Computed values

When humboldtine (FeC2O4·2H2O) is calculated with r2SCAN+U+rVV10, the rms displacement at 298 K (C, a) is 0.135 Å, the rms displacement at 298 K (C, b) is 0.097 Å, the rms displacement at 298 K (C, c) is 0.121 Å, the rms displacement at 298 K (O, a) is 0.168 Å, the rms displacement at 298 K (O, b) is 0.114 Å and the rms displacement at 298 K (O, c) is 0.142 Å. We ran r2SCAN+U on GaCrMoO6 [P4_2nm] and found that its rms displacement at 298 K (Ga, c) is 0.056 Å, its rms displacement at 298 K (Ga, perpendicular to c) is 0.072 Å, its rms displacement at 298 K (Cr, c) is 0.051 Å, its rms displacement at 298 K (Cr, perpendicular to c) is 0.058 Å, its rms displacement at 298 K (Mo, c) is 0.052 Å and its rms displacement at 298 K (Mo, perpendicular to c) is 0.059 Å. When Mg(H2PO4)2·2H2O [P21/c] is calculated with r2SCAN+rVV10, the rms displacement at 298 K (Mg, a) is 0.095 Å, the rms displacement at 298 K (Mg, b) is 0.084 Å, the rms displacement at 298 K (Mg, c) is 0.086 Å, the rms displacement at 298 K (H, a) is 0.160 Å, the rms displacement at 298 K (H, b) is 0.162 Å and the rms displacement at 298 K (H, c) is 0.152 Å. We ran r²SCAN on Na4IrO4 [I4/m] and found that its rms displacement at 298 K (Na, c) is 0.110 Å, its rms displacement at 298 K (Na, perpendicular to c) is 0.110 Å, its rms displacement at 298 K (Ir, c) is 0.079 Å, its rms displacement at 298 K (Ir, perpendicular to c) is 0.080 Å, its rms displacement at 298 K (O, c) is 0.112 Å and its rms displacement at 298 K (O, perpendicular to c) is 0.091 Å. When W2C [Pbcn] is calculated with r²SCAN, the rms displacement at 298 K (W, a) is 0.051 Å, the rms displacement at 298 K (W, b) is 0.054 Å, the rms displacement at 298 K (W, c) is 0.052 Å, the rms displacement at 298 K (C, a) is 0.062 Å, the rms displacement at 298 K (C, b) is 0.057 Å and the rms displacement at 298 K (C, c) is 0.057 Å. We ran r²SCAN on ScFeGe [P-62m] and found that its rms displacement at 298 K (Sc, c) is 0.082 Å, its rms displacement at 298 K (Sc, perpendicular to c) is 0.080 Å, its rms displacement at 298 K (Fe, c) is 0.080 Å, its rms displacement at 298 K (Fe, perpendicular to c) is 0.075 Å, its rms displacement at 298 K (Ge, c) is 0.066 Å and its rms displacement at 298 K (Ge, perpendicular to c) is 0.080 Å. We ran r2SCAN+rVV10 on C6H4HgN4S2 [C2/c] and found that its rms displacement at 298 K (N, a) is 0.189 Å, its rms displacement at 298 K (N, b) is 0.163 Å, its rms displacement at 298 K (N, c) is 0.169 Å, its rms displacement at 298 K (H, a) is 0.297 Å, its rms displacement at 298 K (H, b) is 0.219 Å and its rms displacement at 298 K (H, c) is 0.231 Å. We ran r²SCAN on Zr2O(AsO4)2 [C2/m] and found that its rms displacement at 298 K (Zr, a) is 0.068 Å, its rms displacement at 298 K (Zr, b) is 0.070 Å, its rms displacement at 298 K (Zr, c) is 0.065 Å, its rms displacement at 298 K (As, a) is 0.073 Å, its rms displacement at 298 K (As, b) is 0.068 Å and its rms displacement at 298 K (As, c) is 0.076 Å. We ran r2SCAN+rVV10 on Ca3Se2S [Immm] and found that its rms displacement at 298 K (S, a) is 0.088 Å, its rms displacement at 298 K (S, b) is 0.093 Å and its rms displacement at 298 K (S, c) is 0.089 Å. When SrLu2O4 [Pnma] is calculated with r²SCAN, the rms displacement at 298 K (Sr, a) is 0.076 Å, the rms displacement at 298 K (Sr, b) is 0.073 Å, the rms displacement at 298 K (Sr, c) is 0.078 Å, the rms displacement at 298 K (Lu, a) is 0.065 Å, the rms displacement at 298 K (Lu, b) is 0.058 Å and the rms displacement at 298 K (Lu, c) is 0.062 Å. We ran r2SCAN+U on NiCrO(PO4) [C2/c] and found that its rms displacement at 298 K (P, a) is 0.052 Å, its rms displacement at 298 K (P, b) is 0.052 Å, its rms displacement at 298 K (P, c) is 0.055 Å, its rms displacement at 298 K (O, a) is 0.073 Å, its rms displacement at 298 K (O, b) is 0.072 Å and its rms displacement at 298 K (O, c) is 0.085 Å. We ran r²SCAN on Ti2Pt2InBi [I-42d] and found that its rms displacement at 298 K (Ti, c) is 0.073 Å, its rms displacement at 298 K (Ti, perpendicular to c) is 0.074 Å, its rms displacement at 298 K (Pt, c) is 0.073 Å, its rms displacement at 298 K (Pt, perpendicular to c) is 0.073 Å, its rms displacement at 298 K (In, c) is 0.075 Å and its rms displacement at 298 K (In, perpendicular to c) is 0.078 Å. When Ba2InBiO [P21/m] is calculated with r2SCAN+rVV10, the rms displacement at 298 K (Bi, a) is 0.112 Å, the rms displacement at 298 K (Bi, b) is 0.105 Å, the rms displacement at 298 K (Bi, c) is 0.128 Å, the rms displacement at 298 K (O, a) is 0.115 Å, the rms displacement at 298 K (O, b) is 0.115 Å and the rms displacement at 298 K (O, c) is 0.126 Å. When TaSe2 [P-6m2] is calculated with r2SCAN+rVV10, the rms displacement at 298 K (Ta, c) is 0.088 Å, the rms displacement at 298 K (Ta, perpendicular to c) is 0.071 Å, the rms displacement at 298 K (Se, c) is 0.083 Å and the rms displacement at 298 K (Se, perpendicular to c) is 0.081 Å. When BiFeSbO6 [P312] is calculated with r2SCAN+U, the rms displacement at 298 K (O, c) is 0.087 Å and the rms displacement at 298 K (O, perpendicular to c) is 0.080 Å. When Sr3YIrO6 [R-3c] is calculated with r²SCAN, the rms displacement at 298 K (O, c) is 0.075 Å and the rms displacement at 298 K (O, perpendicular to c) is 0.086 Å. We ran r²SCAN on CaPO3 [P2_1/c] and found that its rms displacement at 298 K (Ca, a) is 0.086 Å, its rms displacement at 298 K (Ca, b) is 0.110 Å, its rms displacement at 298 K (Ca, c) is 0.098 Å, its rms displacement at 298 K (P, a) is 0.078 Å, its rms displacement at 298 K (P, b) is 0.106 Å and its rms displacement at 298 K (P, c) is 0.088 Å. We ran r2SCAN+rVV10 on LaAgSe2 [P2_1/c] and found that its rms displacement at 298 K (Ag, a) is 0.129 Å, its rms displacement at 298 K (Ag, b) is 0.130 Å, its rms displacement at 298 K (Ag, c) is 0.140 Å, its rms displacement at 298 K (La, a) is 0.103 Å, its rms displacement at 298 K (La, b) is 0.091 Å and its rms displacement at 298 K (La, c) is 0.095 Å. We ran r²SCAN on Zr(SO4)2 [Pnma] and found that its rms displacement at 298 K (O, a) is 0.111 Å, its rms displacement at 298 K (O, b) is 0.115 Å and its rms displacement at 298 K (O, c) is 0.120 Å. We ran r²SCAN on Ca3SeS2 [P-3m1] and found that its rms displacement at 298 K (Ca, c) is 0.091 Å, its rms displacement at 298 K (Ca, perpendicular to c) is 0.091 Å, its rms displacement at 298 K (Se, c) is 0.086 Å, its rms displacement at 298 K (Se, perpendicular to c) is 0.087 Å, its rms displacement at 298 K (S, c) is 0.088 Å and its rms displacement at 298 K (S, perpendicular to c) is 0.088 Å. We ran r²SCAN on Ta5S8 [P6_3/mmc] and found that its rms displacement at 298 K (Ta, c) is 0.059 Å, its rms displacement at 298 K (Ta, perpendicular to c) is 0.059 Å, its rms displacement at 298 K (S, c) is 0.069 Å and its rms displacement at 298 K (S, perpendicular to c) is 0.068 Å. When ZnSbF7 [Imma] is calculated with r²SCAN, the rms displacement at 298 K (F, a) is 0.168 Å, the rms displacement at 298 K (F, b) is 0.181 Å and the rms displacement at 298 K (F, c) is 0.189 Å. When In2VO5 [Pna2_1] is calculated with r2SCAN+U, the rms displacement at 298 K (O, a) is 0.083 Å, the rms displacement at 298 K (O, b) is 0.079 Å and the rms displacement at 298 K (O, c) is 0.074 Å. We ran r²SCAN on CaLa2PtO6 [P2_1/c] and found that its rms displacement at 298 K (Pt, a) is 0.056 Å, its rms displacement at 298 K (Pt, b) is 0.054 Å, its rms displacement at 298 K (Pt, c) is 0.056 Å, its rms displacement at 298 K (O, a) is 0.090 Å, its rms displacement at 298 K (O, b) is 0.089 Å and its rms displacement at 298 K (O, c) is 0.092 Å.